First-principles data

PbS (P21/m), at 3 GPa by PBEsol => lowest zone-center optical phonon frequency (negative if imaginary) 36.19 cm^-1
L12 Ni3Co (No. 221) by PBEsol => lowest zone-center optical phonon frequency (negative if imaginary) 213.0 cm^-1
niobium titanium germanide (NbTiGe) (No. 139), on the lattice of HfTiGe by HSE06 => lowest zone-center optical phonon frequency (negative if imaginary) 81.83 cm^-1
Y2ZnAl (P4/mmm) by HSE12s => lowest zone-center optical phonon frequency (negative if imaginary) 117.2 cm^-1
TiCoGe (P-62m), +3.6% biaxial strain in the (0001) plane, other dimensions held by r2SCAN (remark: doubtful) => lowest zone-center optical phonon frequency (negative if imaginary) 39.99 cm^-1
zinc indium nitride (Zn2InN) (No. 166) by PBEsol => lowest zone-center optical phonon frequency (negative if imaginary) 31.60 cm^-1, phonon-limited basal-plane resistivity at 300 K 27.11 μΩ-cm, c-axis ρ_e-ph at 300 K 53.22 μΩ-cm, e-ph coupling constant 0.809, mean free path l_e of conduction electrons at 300 K 5.579 nm
Ti-Ru-Ag-Al compound Ti2Ru4AgAl3 (No. 99) by PET-OMat-S (machine-learned potential) => lowest zone-center optical phonon frequency (negative if imaginary) 64.07 cm^-1
hafnium tin oxide (Hf3SnO8) (No. 121), +2.4% biaxial strain in the (001) plane by PBEsol => lowest zone-center optical phonon frequency (negative if imaginary) 45.50 cm^-1, mean clamped-ion dielectric constant 5.228, n_∞ (orientational average) 2.286, birefringence Δn (n_e − n_o) -0.134
strontium aluminate (No. 182), on the lattice of BaAl2O4 by MACE-MPA-0 (machine-learned potential) => lowest zone-center optical phonon frequency (negative if imaginary) -99.70 cm^-1
Li4HF3 (Pm-3m), +2.25% shear strain between [110] and [001] by r²SCAN+D4 => lowest zone-center optical phonon frequency (negative if imaginary) 245.7 cm^-1, mean clamped-ion dielectric constant 2.228, n_∞ (orientational average) 1.493
Hf-Pd-Ag compound Hf2PdAg (No. 225) by r2SCAN => lowest zone-center optical phonon frequency (negative if imaginary) 56.24 cm^-1
cesium yttrium mercury fluoride (CsYHgF6) (No. 149), +2% uniaxial strain along [0001], other dimensions held by PBEsol => lowest zone-center optical phonon frequency (negative if imaginary) 48.44 cm^-1, mean clamped-ion dielectric constant 2.183, n_∞ (orientational average) 1.477, birefringence Δn (n_e − n_o) -0.084